{"formula": "Y3ONSe2", "sg": "C2/m", "xc": "r²SCAN", "rms vibrational amplitude of N in the a direction at 298 K [Å]": 0.075, "r.m.s. amplitude of vibration of nitrogen parallel to the b axis at 298 K [Å]": 0.076, "N c-axis RMS displacement at 298 K [Å]": 0.084, "rms vibrational amplitude of Se in the a direction at 298 K [Å]": 0.106, "r.m.s. amplitude of vibration of selenium parallel to the b axis at 298 K [Å]": 0.078, "Se c-axis RMS displacement at 298 K [Å]": 0.088}
{"formula": "Ca3RuO6", "sg": "P21/c", "xc": "r²SCAN", "rms vibrational amplitude of O in the a direction at 298 K [Å]": 0.093, "r.m.s. amplitude of vibration of oxygen parallel to the b axis at 298 K [Å]": 0.089, "O c-axis RMS displacement at 298 K [Å]": 0.095}
{"formula": "KTl4I5", "sg": "Immm", "xc": "r2SCAN+rVV10", "rms vibrational amplitude of K in the a direction at 298 K [Å]": 0.179, "r.m.s. amplitude of vibration of potassium parallel to the b axis at 298 K [Å]": 0.193, "K c-axis RMS displacement at 298 K [Å]": 0.189, "rms vibrational amplitude of Tl in the a direction at 298 K [Å]": 0.191, "r.m.s. amplitude of vibration of thallium parallel to the b axis at 298 K [Å]": 0.200, "Tl c-axis RMS displacement at 298 K [Å]": 0.192}
{"formula": "6R-lead(II) iodide", "xc": "r2SCAN+rVV10", "Pb c-axis RMS displacement at 298 K [Å]": 0.206, "u_rms of Pb perpendicular to c at 298 K [Å]": 0.158, "I c-axis RMS displacement at 298 K [Å]": 0.168, "u_rms of I perpendicular to c at 298 K [Å]": 0.182}